PBEsol run on Nb₆InPb (#200) finished: density = 9.918 g/cm³, mean distance to the nearest neighbour = 2.706 Å, lattice constant a = 5.280 Å, mean distance from the Pb site to its 12 nearest neighbours = 2.955 Å
PBE run on WSO6 (P4/mmm) finished: density = 5.200 g/cm³, mean distance to the nearest neighbour = 1.782 Å, lattice constant a = 3.745 Å, lattice constant c = 7.100 Å, mean distance from the S site to its 6 nearest neighbours = 1.792 Å